{"formula": "HfPdCu", "sg": "I4mm, tetragonal", "case": "-1% biaxial strain in the (110) plane", "xc": "r2SCAN meta-GGA", "out-of-plane strain normal to (110) [%]": 0.598}
{"formula": "NbRh2Zn", "sg": "Fm-3m, cubic", "xc": "PBEsol+DMFT", "largest screened d-shell local moment in the paramagnetic phase [Bohr magnetons]": 0.108, "largest unscreened (instantaneous) d-shell local moment [Bohr magnetons]": 1.699, "quasiparticle mass enhancement factor m*/mb": 1.140}
{"formula": "rutile stannic oxide", "case": "-3% biaxial strain in the (100) plane", "xc": "r2SCAN+rVV10", "mh* (harmonic average over directions) [mₑ]": 1.834, "strain energy [meV per atom]": 19.13, "average in-plane stress (tensile positive) [GPa]": -8.468}
{"formula": "NbMoS4", "case": "two-dimensional crystal", "xc": "GFN1-xTB (tight binding)", "density of states N(E) averaged over approximately EF ± 0.2 eV [states/eV per atom]": 0.848}
{"formula": "BaSrPt2Pb6", "sg": "Amm2", "xc": "r2SCAN meta-GGA", "density of states N(E) averaged over approximately EF ± 0.2 eV [states/eV per atom]": 0.409}
{"formula": "In5Ga2ScN8", "sg": "P3m1, trigonal", "xc": "AK13", "calculated Eg^dir [eV]": 1.056}
{"formula": "C10H6Cl2N2S2", "sg": "P-1", "case": "at 4 GPa", "xc": "DD-r2SCANH", "calculated electronic band gap [eV]": 3.72}
{"formula": "Ni3Te4", "sg": "R-3m, rhombohedral", "case": "at 10 GPa", "xc": "DFT (PBEsol)", "density of states N(E) averaged over approximately EF ± 0.2 eV [states/eV per atom]": 0.628}
{"formula": "Mg2GePbP4", "sg": "I-4", "xc": "HSE06 hybrid DFT", "calculated Eg^dir [eV]": 1.746}
{"formula": "RbKH2S2O6", "sg": "P1", "case": "-1.5% uniaxial strain along [001]", "xc": "HSE06 hybrid DFT", "volume per atom [Å3/atom]": 14.9}
{"formula": "TaAu6Ag", "sg": "C2/m, monoclinic", "xc": "DFT (PBEsol)", "volume per atom [Å3/atom]": 16.9}
{"formula": "KNaSrCaCl6", "sg": "R3", "xc": "r2SCAN meta-GGA", "calculated electronic band gap [eV]": 6.11}
{"formula": "PdCu4Mg3Zn", "sg": "Fmm2", "xc": "PET-MAD-S 1.6 (machine-learned potential)", "volume per atom [Å3/atom]": 14.3}
{"formula": "Ba4YSbS8", "sg": "Cmmm, orthorhombic", "xc": "r2SCAN meta-GGA", "calculated electronic band gap [eV]": 0.74}
{"formula": "Sn2Zn3Se3Te2", "sg": "R-3m, rhombohedral", "xc": "r2SCAN meta-GGA", "density of states N(E) averaged over approximately EF ± 0.2 eV [states/eV per atom]": 0.133}
{"formula": "MgAu2Ga", "sg": "Fm-3m, cubic", "xc": "DFT (PBEsol)", "remark": "doubtful", "average band velocity magnitude at EF [10⁵ m/s]": 11.20}
{"formula": "TiFe2In", "sg": "P4/mmm, tetragonal", "case": "spins up-down-up-down", "xc": "WC", "remark": "doubtful: it includes the strain energy of another functional's geometry", "energy difference E − E(ferromagnetic start) [meV per Fe atom]": 7.666}
{"formula": "WSn2S4Se2", "sg": "P1", "case": "Cm order", "xc": "r2SCAN+rVV10", "volume per atom [Å3/atom]": 23.3}
{"formula": "WV2S2Se4", "sg": "P3m1, trigonal", "case": "+4.5% shear strain between [11-20] and [1-100]", "xc": "DFT-LDA", "net magnetization [μB per atom]": 0.18}
{"formula": "Sr2PtAl", "sg": "R3m, rhombohedral", "case": "+2.4% biaxial strain in the (0001) plane", "xc": "DFT (PBEsol)", "volume per atom [Å3/atom]": 33.5}
{"formula": "TaSnSi6C4Ge4", "sg": "Amm2, orthorhombic", "xc": "GFN1-xTB (tight binding)", "volume per atom [Å3/atom]": 16.0}
{"formula": "Hf3FeRh2", "sg": "P4/mmm, tetragonal", "case": "+2.4% biaxial strain in the (001) plane, other dimensions held", "xc": "MACE-MPA-0 (machine-learned potential)", "strain energy [meV per atom]": 18.97, "average in-plane stress (tensile positive) [GPa]": 7.213}
{"formula": "CaMn2Sb2", "sg": "P-3m1, trigonal", "case": "+3% biaxial strain in the (0001) plane", "xc": "DFT (PBEsol)", "remark": "not the ground state", "out-of-plane strain normal to (0001) [%]": -3.097}
{"formula": "Mn3CoSn4", "sg": "P4/mmm, tetragonal", "xc": "MS0", "density of states N(E) averaged over approximately EF ± 0.2 eV [states/eV per atom]": 0.602, "spin polarization around the Fermi energy [%]": -31.00, "max. atomic spin moment ms [Bohr magnetons]": 3.904}